First-principles data

AgGaSe2 in Pmn21 by HSE06 hybrid DFT (remark: doubtful: it includes the strain energy of another functional's geometry) → energy relative to the I-42d structure 93.26 meV/atom
AgAlSe2 in P3m1 by WC (remark: doubtful: it includes the strain energy of another functional's geometry) → energy relative to the I-42d structure 46.31 meV/atom